DFT results

Cl interstitial in low-density amorphous InGaZnO₄ (5.24 g/cm³), where at net charge -1 it sits as a chloride ion forming a 2.47 Å Cl–Zn bond plus 2.64 Å and 2.71 Å Cl–In bonds, electron chemical potential at the CBM, referred to (1/2)Cl₂ / HSE06 (relaxed in HSE06) (remark: a learned potential made the glass; not checked against measurements; one site in one model) / formation energy (charge -1): -1.47 eV
CH2C(O)CHC(CH)O adsorbed on Ru(0001) precovered with 3.9 CO per nm², 1.02 nm² cell / r2SCAN+rVV10//rev-vdW-DF2 (remark: the same calculation in rev-vdW-DF2 missed its lab check on clean surfaces) / formation energy (against CH4(g), H2O(g) and H2(g)): 5.29 eV / change in adsorption energy from the clean surface (positive if weaker): 0.14 eV
O-precovered Mo(110) (6.2 O per nm²) with adsorbed MoF₂, lateral cell area: 1.12 nm² / r2SCAN+rVV10//rev-vdW-DF2 (remark: the same calculation in rev-vdW-DF2 missed its lab check on clean surfaces; the layer rearranges into a higher form than its reference, and a lower one may exist) / formation energy (against Mo(s), HF(g) and H2(g)): -1.11 eV / change in adsorption energy from the clean surface (positive if weaker): 1.02 eV
Si adatom on the Rh(111) surface with an initial Si areal density of 9.9 nm⁻², lateral cell area: 1.01 nm² / r2SCAN+rVV10//rev-vdW-DF2 (remark: the same calculation in rev-vdW-DF2 missed its lab check on clean surfaces; the slab's lower magnetic state isn't used) / formation energy (against SiH4(g) and H2(g)): -0.59 eV / change in adsorption energy from the clean surface (positive if weaker): 0.95 eV
IrO(MeCp) adsorbed on Ir(211) / r2SCAN+rVV10//rev-vdW-DF2 (remark: the same calculation in rev-vdW-DF2 missed its lab check) / formation energy (against Ir(s), CH4(g), H2O(g) and H2(g)): 5.22 eV